{"compound": "bare Cu(111) surface", "system": "reaction Hf(NEtMe)4 → C12H31HfN4* + H* (by C-H scission; Hf(NEtMe)4 = tetrakis(ethylmethylamido)hafnium), 10 Pa gas pressure, 1.48 nm² cell", "method": "transition-state theory on optB88-vdW//r2SCAN+rVV10", "remark": "r2SCAN+rVV10 missed its lab check on sticking probabilities; assumes that the H is carried off; with estimated vibrations", "base-10 logarithm of the per-site net rate in s⁻¹ at 150 °C, assuming no competing reactions": 4.1, "base-10 logarithm of the per-site net rate in s⁻¹ at 250 °C, assuming no competing reactions": 4.0, "base-10 logarithm of the per-site net rate in s⁻¹ at 350 °C, assuming no competing reactions": 3.7, "base-10 logarithm of the per-site net rate in s⁻¹ at 450 °C, assuming no competing reactions": 2.8}
{"compound": "amorphous Si3N4 with 4.3 NH2 and 4.3 NH per nm²", "system": "reaction [CHO2]* + Mo(CO)6 → [CHO2]Mo(CO)5* + CO at a full inhibitor layer of HCOOH (bound by HCOOH + NH2* → CHO2* + NH3; 4.3 per nm²), 1.16 nm² cell, gas at 10 Pa", "method": "transition-state theory on optB88-vdW//r2SCAN+rVV10", "remark": "not checked against measurements; an unconfirmed saddle; its edge-sharing tetrahedra may be unusually reactive; one patch of a glass that a learned potential made; the separated products may be too high; the slab has a lower form; with estimated vibrations", "base-10 logarithm of the per-site net rate in s⁻¹ at 150 °C, assuming no competing reactions": -8.2, "base-10 logarithm of the per-site net rate in s⁻¹ at 250 °C, assuming no competing reactions": -6.6, "base-10 logarithm of the per-site net rate in s⁻¹ at 350 °C, assuming no competing reactions": -5.4}
{"compound": "methylated amorphous SiO₂ as a model for SiOCH, with 2.8 Si–CH₃ nm⁻² and 1.4 OH nm⁻²", "system": "reaction O-H* + IMe → O* and (IMe·H)* (IMe = 1,3-dimethylimidazol-2-ylidene), 10 Pa gas pressure, 1.45 nm² cell", "method": "transition-state theory on rev-vdW-DF2//r2SCAN+rVV10", "remark": "this method missed its lab check on sticking probabilities; one patch of a glass that a learned potential made; the product can fall back, so it assumes a further step that takes 1 s; the slab may have a lower form", "base-10 logarithm of the per-site net rate in s⁻¹ at 150 °C, assuming no competing reactions": 1.3, "base-10 logarithm of the per-site net rate in s⁻¹ at 250 °C, assuming no competing reactions": -1.2, "base-10 logarithm of the per-site net rate in s⁻¹ at 350 °C, assuming no competing reactions": -3.2, "base-10 logarithm of the per-site net rate in s⁻¹ at 450 °C, assuming no competing reactions": -4.7}
{"compound": "bare Ru(0001) surface", "system": "reaction [C2H5O]* + Ru(tmm)(CO)3 → [C2H5O]Ru(tmm)(CO)2* + CO (Ru(tmm)(CO)3 = tricarbonyl(trimethylenemethane)ruthenium) at a full inhibitor layer of ethanol (bound by EtOH → C2H5O* + ½ H2; 5.7 per nm²), 10 Pa gas pressure, 1.57 nm² cell", "method": "transition-state theory on r2SCAN+rVV10", "remark": "not checked against measurements; from a constrained structure, not a true saddle; the final products' energy is unknown; with estimated vibrations", "base-10 logarithm of the per-site net rate in s⁻¹ at 150 °C, assuming no competing reactions": -40.8, "base-10 logarithm of the per-site net rate in s⁻¹ at 250 °C, assuming no competing reactions": -33.3, "base-10 logarithm of the per-site net rate in s⁻¹ at 350 °C, assuming no competing reactions": -28.1}
{"compound": "clean TiN(100)", "system": "reaction Mo(cht)(CO)3 → Mo(cht)(CO)2* + CO* (Mo(cht)(CO)3 = tricarbonyl(cycloheptatriene)molybdenum), 10 Pa gas pressure, 1.16 nm² cell", "method": "transition-state theory on rev-vdW-DF2//r2SCAN+rVV10", "remark": "this method missed its lab check on sticking probabilities; the adsorbed molecule has a nearly broken bond; the product can fall back, so it assumes a further step that takes 1 s", "base-10 logarithm of the per-site net rate in s⁻¹ at 150 °C, assuming no competing reactions": -2.7, "base-10 logarithm of the per-site net rate in s⁻¹ at 250 °C, assuming no competing reactions": 0.2, "base-10 logarithm of the per-site net rate in s⁻¹ at 350 °C, assuming no competing reactions": 1.3, "base-10 logarithm of the per-site net rate in s⁻¹ at 450 °C, assuming no competing reactions": -0.4}
{"compound": "amorphous Al₂O₃ with 7.2×10¹⁴ OH/cm²", "system": "reaction O-H* + MoO2Br2 → O-MoO2Br* + HBr at a full inhibitor layer of aniline (bound by aniline + OH* → C6H6N* + H2O; 4.5 per nm²), 10 Pa gas pressure, 1.11 nm² cell", "method": "transition-state theory on rev-vdW-DF2//r2SCAN+rVV10", "remark": "not checked against measurements; from a constrained structure, not a true saddle; one patch of a glass that a learned potential made; the slab has a lower form; the top may be a constrained point on the way into the layer; with estimated vibrations", "base-10 logarithm of the per-site net rate in s⁻¹ at 250 °C, assuming no competing reactions": -17.1, "base-10 logarithm of the per-site net rate in s⁻¹ at 400 °C, assuming no competing reactions": -13.5, "base-10 logarithm of the per-site net rate in s⁻¹ at 550 °C, assuming no competing reactions": -11.2}
{"compound": "bare W(110) surface", "system": "reaction HfCp(NMe2)3 → Hf(C5H5)(NMe2)2* + NMe2* (HfCp(NMe2)3 = (cyclopentadienyl)tris(dimethylamido)hafnium) at a full inhibitor layer of (dimethylamino)trimethylsilane (bound by SiMe3(NMe2) → SiC5H14N* + ½ H2; 2.0 per nm²), 10 Pa gas pressure, 1.48 nm² cell", "method": "transition-state theory on r2SCAN+rVV10", "remark": "not checked against measurements; from a constrained structure, not a true saddle; the final products' energy is unknown; the inhibitors move aside, over an unknown barrier; with estimated vibrations", "base-10 logarithm of the per-site net rate in s⁻¹ at 150 °C, assuming no competing reactions": -33.4, "base-10 logarithm of the per-site net rate in s⁻¹ at 250 °C, assuming no competing reactions": -28.4, "base-10 logarithm of the per-site net rate in s⁻¹ at 350 °C, assuming no competing reactions": -25.0}
{"compound": "amorphous HfO₂ with 6.7×10¹⁴ OH/cm²", "system": "reaction Si(nPr)(OMe)3 → Si(nPr)(OMe)2* + OMe* (with further changes of bonds; Si(nPr)(OMe)3 = trimethoxy(propyl)silane), 10 Pa gas pressure, 1.19 nm² cell", "method": "transition-state theory on optB88-vdW//r2SCAN+rVV10", "remark": "r2SCAN+rVV10 missed its lab check on sticking probabilities; a lower path may exist; one patch of a glass that a learned potential made; other bonds change too; the product can fall back, so it assumes a further step that takes 1 s; with estimated vibrations", "base-10 logarithm of the per-site net rate in s⁻¹ at 150 °C, assuming no competing reactions": 0.5, "base-10 logarithm of the per-site net rate in s⁻¹ at 250 °C, assuming no competing reactions": -0.4, "base-10 logarithm of the per-site net rate in s⁻¹ at 350 °C, assuming no competing reactions": -3.3, "base-10 logarithm of the per-site net rate in s⁻¹ at 450 °C, assuming no competing reactions": -5.5}
{"compound": "amorphous TiO2 with 4.1 OH per nm²", "system": "reaction Ru(EtCp)(NC4H4) → RuC11H13N(H)* (in which the surface's O-H bond parts, with what it took from the surface in brackets; Ru(EtCp)(NC4H4) = (ethylcyclopentadienyl)(pyrrolyl)ruthenium), 1.46 nm² cell, gas at 10 Pa", "method": "transition-state theory on r2SCAN+rVV10", "remark": "this method missed its lab check on sticking probabilities; no saddle was found; one patch of a glass that a learned potential made; the product can fall back, so it assumes a further step that takes 1 s", "base-10 logarithm of the per-site net rate in s⁻¹ at 150 °C, assuming no competing reactions": -0.2, "base-10 logarithm of the per-site net rate in s⁻¹ at 250 °C, assuming no competing reactions": -0.1, "base-10 logarithm of the per-site net rate in s⁻¹ at 350 °C, assuming no competing reactions": -1.6, "base-10 logarithm of the per-site net rate in s⁻¹ at 450 °C, assuming no competing reactions": -3.4}